{"formula": "P21/c monoclinic phase of ZrO2 with Ho dopants at 12.5% of cation sites and charge-neutralizing O vacancies at 3.12% of sites", "case": "cell and ions relaxed to zero stress, single Zr28Ho4O62 SQS cell", "xc": "r²SCAN+rVV10", "remark": "not checked against measurements", "bulk modulus (Voigt–Reuss–Hill average) [GPa]": 180, "isotropic aggregate shear modulus, (GV + GR)/2 [GPa]": 85}
{"formula": "cubic Y2O3", "sg": "Ia-3", "case": "Sb on Y's site, on the Y site with 6 O neighbours at a mean 2.28 Å, net spin 1 μB at charge -1 and 0 μB at charge -2", "xc": "r²SCAN", "remark": "one charge is never the lowest (negative U); such values missed their lab check", "ΔE_rel at q = -1, initial geometry q = -2 [eV]": 1.01, "Huang–Rhys factor on the q = -1 potential energy surface, starting from the q = -2 structure": 34, "1D effective phonon energy ħΩ, charge -1, -1/-2 CCD [meV]": 24, "ΔE_rel at q = -2, initial geometry q = -1 [eV]": 1.12, "Huang–Rhys factor on the q = -2 potential energy surface, starting from the q = -1 structure": 35, "1D effective phonon energy ħΩ, charge -2, -1/-2 CCD [meV]": 26}
{"formula": "amorphous Si28B24N54C8H10 cell representing SiBCN with 8 at.% H", "case": "reaction B-N + CH3OH → B-OCH3 + H-N of one molecule with one B-N bond, at one 1.45 Å bond chosen for a low-lying TS, where the attacked B has 3 N neighbors and the leaving N has 1 H and 2 B, at 104° and 118° to the bond", "xc": "PBE0-D3(BJ) on r²SCAN+rVV10 geometries", "remark": "barely checked against measurements; the glass is a bond-switching model; this glass's gap and easiest reactions may be those of defects; probably about 0.2 eV too low, to judge by coupled cluster on molecules; the attacked bond doesn't fully break", "energy of the transition state with respect to the separated reactants (free molecule and glass) [eV]": -0.77}
{"formula": "zinc-blende boron nitride", "case": "Ti-on-B substitution (TiB), charge -1, spin 1, about Td symmetry, nucleus: Ti with 4 N at 1.89 Å, part of the defect and with the most spin", "xc": "r²SCAN on HSE06 geometries", "remark": "transition-metal guests' couplings missed their lab check; much of the isotropic part may be the PAW potential's error; the orbital term is left out, and may be large; in a test radical the isotropic part was over 25% off the all-electron value", "⁴⁷Ti isotropic hyperfine coupling constant [MHz]": 24.7}
{"formula": "In on Cu's site in amorphous Cu50Ta50", "case": "mean over sites", "xc": "r²SCAN", "remark": "this method missed its lab check; a learned potential made the glass; only 1 site gave a value; sites were chosen for an easy hop of the host's atom", "excess activation energy of vacancy-mediated hopping over Cu's own (hop barrier difference less vacancy binding) [eV]": -0.19}
{"formula": "non-crystalline In-Ga oxide of metal composition In:Ga = 2:1", "case": "O atom (bonded to 2 In and 2 Ga; 3.50 Å from the defect) at an O vacancy (charge +2; the missing O was bonded to 2 In and 2 Ga; nearest metals In at 1.8 Å, Ga at 2.1 Å, In at 2.2 Å, Ga at 2.6 Å and Ga at 3.4 Å)", "xc": "LAK on r²SCAN geometries", "remark": "such values missed their lab check; a learned potential made the glass; includes a lasting rearrangement of the glass", "C_Q(¹⁷O) [MHz]": -2.95}
{"formula": "Cl-terminated Si0.5Ge0.5(100)-(2×1) with one Cl per dimer atom", "case": "etch step (*Si)2SiCl2 + H(g) → (*Si)SiHCl2 + *Si• (H• breaking the Si-Si back bond; once the site has reacted with 1 Cl2), at a site with one Si that starts bonded to Cl at 2.04, Cl at 2.06, Si at 2.33 and Si at 2.33 Å, whose 2.33 Å bond breaks, 1.22 nm² cell", "xc": "RPBE//r²SCAN+rVV10", "remark": "not checked against measurements; includes the strain of a crowded layer; one random arrangement of the alloy", "ΔE (separated reactants → product) [eV]": -1.81}
{"formula": "RhF6(ads) → RhF5(ads) + F(ads) on Rh(111) at a Si precoverage of 9.9 nm⁻²", "case": "supercell area of 1.01 nm²", "xc": "harmonic transition-state theory on rev-vdW-DF2", "remark": "this method missed its lab check on clean surfaces' barriers; may be too fast, as any rise to the separated fragments isn't counted; further bonds break past the saddle", "log10 of the probability of reaction per surface impingement from the gas at 300 °C": 0.0}
{"formula": "clean rutile TiO2(110)", "case": "ordered monolayer of the sulfonic acid C12H26O3S (R-SO3H → RSO3* + H*, R = dodecyl, H* on a surface anion)", "xc": "r²SCAN+rVV10 on rev-vdW-DF2 geometries", "remark": "not checked against measurements; sensitive to the slab's thickness; a small difference, which magnifies errors", "ΔE per added molecule (2.61 → 3.49 molecules/nm², ΔE < 0 favorable) [eV]": -2.5}
{"formula": "the reaction SiHC(CH3)(NCH3)2* → SiC(CH3)(NCH3)2* + H* on Ni/Si-terminated NiSi(010) (axes b < a < c)", "xc": "harmonic transition-state theory on r²SCAN+rVV10//rev-vdW-DF2", "remark": "the same calculation in rev-vdW-DF2 missed its lab check on barriers; the surface itself rearranges", "log₁₀ of the forward rate constant kf (s⁻¹) at 200 °C": 8.5, "log₁₀ of the forward rate constant kf (s⁻¹) at 300 °C": 9.3, "log₁₀ of the forward rate constant kf (s⁻¹) at 400 °C": 9.9}
{"formula": "freestanding (010)-oriented Hf0.5Zr0.5O2 thin film 6 cation layers thick, cut from the ferroelectric orthorhombic Pca2_1 phase", "case": "polarization on c, alternating Hf and Zr layers, (2×1) cell, bare surfaces, 2 Gd-for-Hf substitution and 1 O vacancy per 53 Å² cell, dopants in the middle layers", "xc": "r²SCAN+rVV10", "remark": "not checked against measurements; the doped film is only metastable", "mean change on doping in the bond vectors of cation layer 1, counted from the surface, mean of both faces [Å]": 0.16, "mean change on doping in the bond vectors of cation layer 2, counted from the surface, mean of both faces [Å]": 0.42, "mean change on doping in the bond vectors of cation layer 3, counted from the surface, mean of both faces [Å]": 0.34}
{"formula": "beta-silicon nitride", "sg": "P63/m", "case": "Si-Si pair (SiN–SiN), charge +1, spin 1/2, on the N site with 3 Si at a mean 1.73 Å and the N site with 3 Si at a mean 1.73 Å, about C3 symmetry, nucleus: N with 3 Si at 1.71 to 1.72 Å, 3.14 Å from the atom with the most spin, mean of 3 alike", "xc": "r²SCAN on HSE06 geometries", "remark": "this charge is never the stable one; in a test radical the isotropic part was over 25% off the all-electron value", "isotropic hyperfine parameter A_iso of ¹⁴N [MHz]": -1.06, "¹⁴N dipolar HFCC A_dip (A∥ = A_iso + 2A_dip) [MHz]": 0.27}
{"formula": "CoSi2 (cobalt disilicide)", "sg": "Fm-3m", "case": "bound O–vacancy pair, with the vacancy on the Si site,", "xc": "r²SCAN", "remark": "not checked against measurements", "log₁₀ cv for 50% O trapping at 100 °C (cv in vacancies per host atom)": -5.5, "log₁₀ cv for 50% O trapping at 400 °C (cv in vacancies per host atom)": -2.9, "log₁₀ cv for 50% O trapping at 800 °C (cv in vacancies per host atom)": -1.7}
{"formula": "polar orthorhombic (Pca21) Hf0.5Zr0.5O2 with Sn on 6.25% of the cation sites", "case": "(111) film at -2% biaxial strain, one quasi-random Hf15Zr15Sn2O64 cell, single domain, axis 1 the long one and 3 along the polarization as counted from fluorite", "xc": "r²SCAN+rVV10", "remark": "not checked against measurements", "C11 [GPa]": 430, "C22 [GPa]": 414, "C33 [GPa]": 388, "C23 [GPa]": 138, "C13 [GPa]": 131, "C12 [GPa]": 179}
{"formula": "amorphous In-Ga-Zn oxide (In:Ga:Zn = 2:3:1)", "case": "O atom (of those within 4 Å) whose 1s level changes most at an O vacancy (charge +2)", "xc": "r²SCAN ΔSCF", "remark": "not checked against measurements; a learned potential made the glass; some sites include a lasting rearrangement of the glass", "O 1s ΔBE spread (1σ over 36 sites) [eV]": 0.49}
{"formula": "GaN (gallium nitride)", "case": "Mn-Zn pair (MnGa–ZnGa), lowest formation energy configuration for each q", "xc": "DD-r²SCAN", "remark": "not checked against measurements", "defect relaxation volume in charge state +1 at EF = E_VBM [Å3]": 0.3, "relaxation volume in charge state +1 with the Fermi level at the conduction band minimum [Å3]": 6.4, "change in formation energy per unit tensile biaxial strain in the (001) plane for charge state +1 with the Fermi level at the valence band maximum [meV/%]": -39, "rate of change of formation energy with axial tensile strain, stress applied along [100] only, charge +1, electron chemical potential at the valence band maximum [meV/%]": -13}